Calculated properties

Q: What does DFT (r2SCAN) give for eta-Al2NNiTi3?
A: The optical reflectivity R at 450 nm is 46 %, the optical reflectivity R at 550 nm is 47 %, the optical reflectivity R at 633 nm is 52 % and the optical reflectivity R at 650 nm is 54 %.

Task: estimate the DFT (r2SCAN) result for Sr2Ir4Ga3Ge (P-4m2).
Answer: CIE 1976 lightness 81, colour parameter a* -1, CIE 1976 b* coordinate 3 and CIELAB chroma 3

Q: What does DFT (r2SCAN) give for AcH6LiOs (P-6m2, #187)?
A: The nearest-neighbour bond length d(Os–H) is 1.69 Å, the nearest-neighbour bond length d(Li–H) is 1.92 Å and the nearest-neighbour bond length d(Ac–H) is 2.69 Å.

Q: What does hybrid DFT (HSE06) give for Cl6HoInSn (P312, #149) (remark: 4f levels left out)?
A: The theoretical minimum direct band gap is 4.08 eV, the theoretical band gap including spin-orbit coupling is 3.88 eV and the theoretical direct gap E_g,dir with spin-orbit coupling included is 4.02 eV.

Q: What does DFT (r2SCAN) give for Al2GaLa5 (I4/mcm, #140)?
A: The magnetisation μ_0M is 0.005 T and the P(E_F) is 18 %.

Task: estimate the DFT (r2SCAN) result for Na3AlO3 (P21/c).
Answer: average atomic basin volume of sodium from Bader analysis 8.8 Å³, average atomic basin volume of aluminum from Bader analysis 3.6 Å³ and average atomic basin volume of oxygen from Bader analysis 20.2 Å³

Task: estimate the DFT (r2SCAN) result for Cs2Cu3F12Pd (R-3m, #166).
Answer: theoretical electronic band gap 1.03 eV

Task: estimate the DFT (r2SCAN) result for NASICON-type silver zirconium phosphate.
Answer: effective hole mass parallel to the ab plane 6.9 m0 and m_h* along c 2.8 m0

Q: What does DFT (r2SCAN) give for LaIrP (I41md)?
A: The absorptive part of the interband relative permittivity at 3 eV is 12 and the absorptive part of the interband relative permittivity at 5 eV is 8.5.

Q: What does DFT (r2SCAN) give for Ba2Mn2N6Pu (R-3m, #166)?
A: The ΔE_f is -0.85 eV per atom.

Q: What does DFT (r2SCAN) give for Ag3Ca6Sn5 (Cm, #8)?
A: The stiffness coefficient c46 is -0.3 GPa.

Q: What does DFT (r2SCAN) give for PPdS2Y4 (P2/m, #10)?
A: The λ at the reflectance dip is 670 nm and the reflectivity at the dip is 25 %.